First-principles data

Sc₂PdCu (Fm-3m) / DFT (r2SCAN) / V/N 17.5 Å3/atom